First-principles data

With HSE06, we obtain for GaSiS [R-3m] (constrained to the GaGeS lattice) a calculated VBM–CBM gap of 1.43 eV.

With HSE06, we obtain for InP (under biaxial strain of -0.75% in the (110) plane) a calculated VBM–CBM gap of 1.42 eV. Experiment gives unstrained InP (F-43m) a band gap of 1.34 eV (298 K).

Calculations on Ca2AuO2Br [R-3m] with vdW-DF3-opt2 yield a calculated VBM–CBM gap of 2.87 eV.

With LDA, we obtain for ZrSn2S2Se4 [P3m1] ([0001] axis strained uniaxially by +2.4%) a calculated VBM–CBM gap of 0.32 eV.

Calculations on Cd2YAsO6 [R3] with QSGW yield a calculated VBM–CBM gap of 4.54 eV.

Calculations on CsK2InCl4 [P2/m] (constrained to the RbK2InCl4 lattice) with DD-RSH-CAM yield a calculated VBM–CBM gap of 5.74 eV.

Calculations on Y2ScInN4 [Pmmm] (at 10 GPa) with HSE06 yield a calculated VBM–CBM gap of 1.77 eV.

Calculations on Sr2PI [P-3m1] (constrained to the Ba2PI lattice) with HSE06 yield a calculated VBM–CBM gap of 2.12 eV.